Within r2SCAN, Nb3V4Fe2 (P-1) is found to have a mean Bader basin volume V_Bader of Nb of 16.2 Å3, a mean Bader basin volume V_Bader of V of 12.6 Å3 and a mean Bader basin volume V_Bader of Fe of 15.6 Å3. Within r2SCAN, Ba2Mg4ZnGa3 (P-4m2) is found to have an absorption cross section per particle volume (C_abs/V) for a small sphere immersed in water, 400 to 700 nm of 21 μm²/μm³ and an absorption cross section per particle volume (C_abs/V) for a small sphere immersed in water, 700 to 1350 nm of 7.0 μm²/μm³.